- intermetallic Zr3Au4Ga2 in C2/m: DFT-r2SCAN n(Ga 4p) per atom summed over filled states 2.6, centre of gravity of the occupied Ga 4p states with respect to the Fermi energy -3.37 eV
- intermetallic Ba2RhIrZn6 in R-3m: DFT-r2SCAN volume 22 Å3/atom
- Rb2Ga2Sb2O7 in P-3m1: DFT-r2SCAN average Bader volume of Rb 25.7 Å³, average Bader volume of Ga 9.2 Å³, average Bader volume of Sb 27.4 Å³, average Bader volume of O 17.5 Å³
- cesium cadmium chloride (Cs6CdCl8) in Fm-3m: r²SCAN+rVV10 Cd–Cl nearest-neighbor distance 2.68 Å, Cs–Cl nearest-neighbor distance 3.39 Å
- CuHo2Ge4O12 in P-1: DFT-r2SCAN (remark: 4f levels left out; 4f moments left out) ∂Eg/∂p 9.5 meV/GPa, calculated hydrostatic deformation potential of the gap (dE_g/dlnV) -0.90 eV, logarithmic derivative of the magnetic moment with respect to volume 0.04, B 94.8 GPa
- CrTlO4Br in C2/m: DFT-r2SCAN ΔEf -1.3 eV per atom
- C8H18N2O4 in P-1: r²SCAN+rVV10 elastic stiffness constant C24 1.0 GPa, elastic stiffness constant C25 1.0 GPa, elastic stiffness constant C26 0.6 GPa, elastic stiffness constant C34 -2.6 GPa, elastic stiffness constant C35 0.6 GPa, elastic stiffness constant C36 1.0 GPa
- palladium platinum boride (Pd3PtB2) in Pm: DFT-r2SCAN n(Pd 4d) per atom summed over filled states 9.1, centre of gravity of the occupied Pd 4d states with respect to the Fermi energy -3.52 eV, n(Pt 5d) per atom summed over filled states 8.8, centre of gravity of the occupied Pt 5d states with respect to the Fermi energy -3.98 eV, n(B 2p) per atom summed over filled states 2.4, centre of gravity of the occupied B 2p states with respect to the Fermi energy -4.96 eV